{"compound": "reaction MoOCl4(g) + 2 chd(g) → Mo(s) + 2 C6H6(g) + 1/2 O2(g) + 4 HCl(g)", "system": "chd: 1,3-cyclohexadiene", "method": "r2SCAN+rVV10//rev-vdW-DF2", "remark": "this method missed its lab check, putting depositions too far uphill", "electronic reaction energy [eV]": 2.91, "reaction free energy with each gas at 1 bar (200 °C) [eV]": 0.36, "reaction free energy with each gas at 1 bar (300 °C) [eV]": -0.09, "reaction free energy with each gas at 1 bar (400 °C) [eV]": -0.54}
{"compound": "the reaction Rh(CH2CHCH2)3(g) + 3/4 CH3OH(g) → Rh(s) + 3 CH3CHCH2(g) + 3/4 CO(g)", "method": "RPBE//rev-vdW-DF2", "remark": "this method missed its lab check, putting depositions too far uphill", "electronic reaction energy [eV]": -1.31, "reaction free energy with each gas at 1 bar (200 °C) [eV]": -3.18, "reaction free energy with each gas at 1 bar (300 °C) [eV]": -3.54, "reaction free energy with each gas at 1 bar (400 °C) [eV]": -3.89}
{"compound": "the reaction 4/3 RuOF4(g) + 2/3 Si2H6(g) → Ru(s) + 1/3 RuO4(g) + 4/3 SiF4(g) + 2 H2(g)", "method": "RPBE//rev-vdW-DF2", "remark": "this method missed its lab check, putting depositions too far uphill", "electronic reaction energy [eV]": -10.38, "reaction free energy with each gas at 1 bar (200 °C) [eV]": -11.11, "reaction free energy with each gas at 1 bar (300 °C) [eV]": -11.25, "reaction free energy with each gas at 1 bar (400 °C) [eV]": -11.39}
{"compound": "reaction Ir(EtCp)(chd)(g) + 69/4 O2(g) → Ir(s) + 13 CO2(g) + 17/2 H2O(g)", "system": "chd: 1,3-cyclohexadiene", "method": "RPBE//rev-vdW-DF2", "remark": "this method missed its lab check, putting depositions too far uphill", "electronic reaction energy [eV]": -71.07, "reaction free energy with each gas at 1 bar (200 °C) [eV]": -72.64, "reaction free energy with each gas at 1 bar (300 °C) [eV]": -73.06, "reaction free energy with each gas at 1 bar (400 °C) [eV]": -73.48}